Computed values

Task: estimate the GGA-PBEsol result for Si2N2O (Cmc21) (-1.5% biaxial strain in the (010) plane).
Answer: lowest Γ-point phonon frequency excluding acoustic modes (imaginary reported as negative) 187.8 1/cm, κ_l,avg (300 K) 71.94 W/m·K and orientation-averaged phonon thermal conductivity at 300 K for isotopically pure material 72.92 W/m·K

Q: What does PBEsol+SOC give for rhombohedral BaZn3Si (R3m) (remark: doubtful: it includes the strain energy of another functional's geometry)?
A: The heat of formation is -0.05 eV atom⁻¹.

Q: What does DFT-LDA give for trigonal HfMoS3Te (P3m1) (-0.8% isotropic strain within the (0001) plane)?
A: The volume per atom is 19.8 Å^3/atom.

Task: estimate the N12 result for monoclinic Li3H3P2 (Pm).
Answer: electron band mass 0.56 m₀

Q: What does GGA-PBEsol give for Al4PAs2Sb (I-4)?
A: The hole effective mass (harmonic mean over directions) is 0.245 m₀, the polycrystalline shear modulus in the Voigt-Reuss-Hill approximation is 37.47 GPa, the aggregate Young's modulus Y (VRH) is 95.36 GPa, the c11 is 104.3 GPa and the c12 is 52.75 GPa.

Q: What does r²SCAN give for tetragonal HfZrN2O (I4mm)?
A: The volume per atom is 17.5 Å^3/atom.

Task: estimate the GGA-PBEsol result for Zn8SeTe7 (P-42m).
Answer: hole effective mass (harmonic mean over directions) 0.185 m₀, polycrystalline shear modulus in the Voigt-Reuss-Hill approximation 24.60 GPa, aggregate Young's modulus Y (VRH) 63.73 GPa, c11 73.22 GPa and c12 41.25 GPa

Task: estimate the r²SCAN result for D022 VNi3 (I4/mmm) (+1.5% isotropic strain within the (001) plane).
Answer: (001) out-of-plane strain -1.610 %

Task: estimate the DFT-LDA result for trigonal Sn2PtS3Se3 (P3m1) (remark: doubtful: it includes the strain energy of another functional's geometry).
Answer: heat of formation -0.41 eV atom⁻¹

Q: What does MS2 give for Sc2HfAlN (P4/mmm)?
A: The volume per atom is 16.9 Å^3/atom.

Q: What does HISS give for tetragonal NiAg2In (I4/mmm)?
A: The N(E) within ~0.2 eV of E_F is 0.288 states/eV per atom.

Q: What does PET-OMAD-S (machine-learned potential) give for tetragonal GaB2N2P (I-4m2)?
A: The polycrystalline shear modulus in the Voigt-Reuss-Hill approximation is 136.9 GPa, the aggregate Young's modulus Y (VRH) is 335.1 GPa, the c11 is 383.0 GPa, the c12 is 50.03 GPa, the c13 is 144.3 GPa and the c33 is 395.7 GPa.

Q: What does PET-OMat-S (machine-learned potential) give for In4AuSb5 (R3m)?
A: The bulk elastic modulus is 40 GPa.

Task: estimate the HSE result for hexagonal Ti2MoCu6 (P6/mmm).
Answer: N(E) within ~0.2 eV of E_F 0.298 states/eV per atom

Q: What does GGA-PBEsol give for YNi4Si (Cmmm) (on the lattice of YNi4Al)?
A: The computed energy band gap is 0.00 eV.

Q: What does GGA-PBEsol give for bct Sn (I4/mmm)?
A: The N(E) within ~0.2 eV of E_F is 0.541 states/eV per atom, the mean Fermi speed is 15.02 10⁵ m/s, the polycrystalline shear modulus in the Voigt-Reuss-Hill approximation is 12.65 GPa, the aggregate Young's modulus Y (VRH) is 35.26 GPa, the c11 is 60.10 GPa and the c12 is 49.89 GPa.
Experimentally, Sn (I41/amd) has a shear modulus of 17.2 GPa. Experimentally, Sn (β, I41/amd) has a Young's modulus of 50 GPa (298 K).

Task: estimate the r2SCAN+rVV10 result for CdGeBr4 (C2/m).
Answer: unit cell dimension a 14.38 Å, unit-cell parameter b 3.984 Å, lattice parameter c 6.924 Å, ρ 4.820 g cm⁻³, avg. NN distance r_NN 2.790 Å and mean Ge–neighbor distance (6 nearest neighbors) 2.812 Å

Task: estimate the r²SCAN result for rhombohedral InGaAl3P5 (R3m).
Answer: low-frequency dielectric constant 10.4

Task: estimate the rev-vdW-DF2 result for Ni5Li (P4/mmm).
Answer: magnetic moment 0.44 μB/atom

Q: What does vdW-DF2 give for trigonal vanadium ditelluride (VTe2) (P-3m1)?
A: The N(E) within ~0.2 eV of E_F is 1.015 states/eV per atom, the mean Fermi speed is 1.709 10⁵ m/s, the spin polarisation near the Fermi level is 77.38 % and the maximum spin magnetic moment on a single atom is 1.423 μ_B.

Task: estimate the r²SCAN result for orthorhombic AuBPAs (Pmm2).
Answer: N(E) within ~0.2 eV of E_F 0.190 states/eV per atom, mean Fermi speed 7.595 10⁵ m/s, direction-averaged ω_p 4.253 eV and direction-averaged ρλ 21.30 10⁻¹⁶ Ω m²

Task: estimate the PET-OMAD-S (machine-learned potential) result for SrMg2InSn (I4mm) (+3.6% shear strain between [110] and [001]) (remark: without LO-TO splitting).
Answer: highest-frequency Γ mode without LO–TO splitting 232 1/cm

Task: estimate the LAK result for tetragonal MgZr2Rh (P4mm).
Answer: N(E) within ~0.2 eV of E_F 0.478 states/eV per atom and mean Fermi speed 4.040 10⁵ m/s

Q: What does GFN1-xTB (tight binding) give for monoclinic GaB3N4 (Pm)?
A: The computed E_g (direct) is 0.805 eV.

Task: estimate the GGA-PBEsol result for rhombohedral Ba2SrIn3Sn3H3 (R3) (remark: doubtful).
Answer: electron band mass 0.25 m₀

Task: estimate the r²SCAN result for Ga4AlAs5 (I-4).
Answer: computed E_g (direct) 1.299 eV
When Al0.2Ga0.8As (alloy, F-43m) is measured, the band gap is 1.7 eV (film, host layers of quantum well solar cell).

Task: estimate the rSCAN result for orthorhombic Ru2IrNi (Pmm2).
Answer: N(E) within ~0.2 eV of E_F 1.130 states/eV per atom and mean Fermi speed 3.623 10⁵ m/s

Task: estimate the HSE result for trigonal Pb5SnS5Se (P3m1) (+3.6% isotropic strain within the (0001) plane).
Answer: computed E_g (direct) 0.742 eV

Q: What does GGA-PBEsol give for Ru2Ir (P63/mmc)?
A: The volume per atom is 13.6 Å^3/atom.

Q: What does PET-OMat-S (machine-learned potential) give for tetragonal Ba2Sr2Ag (P4/mmm)?
A: The volume per atom is 53.3 Å^3/atom.

Task: estimate the r²SCAN result for monoclinic Ba2CaMgC4O12 (Pm) (remark: without LO-TO splitting).
Answer: highest-frequency Γ mode without LO–TO splitting 1534 1/cm

Task: estimate the GGA-PBEsol result for orthorhombic SnGe5C2 (Cmm2) (pressurized to 4 GPa) (remark: doubtful: the cell's symmetry or starting geometry may have kept it from a lower structure).
Answer: longest center-to-vertex distance in the Ge coordination polyhedron 2.505 Å and relative volume variation -3.973 %